HfS (space group I41md) by Boltzmann transport at a constant relaxation time (r2SCAN's bands fitted to HSE06's, with spin-orbit coupling) -> p-type Fermi surface complexity factor Nv*K* at 10²⁰ cm⁻³ and 300 K 2.3
BaAg2GeTe4 (space group I222) by Boltzmann transport at a constant relaxation time (r2SCAN's bands fitted to HSE06's, with spin-orbit coupling) -> p-type Fermi surface complexity factor Nv*K* at 10²⁰ cm⁻³ and 300 K 1.5
AlSi6As (space group P3m1) by Boltzmann transport at a constant relaxation time (r2SCAN's bands fitted to HSE06's, with spin-orbit coupling) -> p-type Fermi surface complexity factor Nv*K* at 10²⁰ cm⁻³ and 300 K 0.9